Calculated properties

Ag3Ga4O8 (space group R-3m), neutral Ag vacancy by r²SCAN with the RPA's correction -> RPA-corrected E_f(V_Ag) 2.22 eV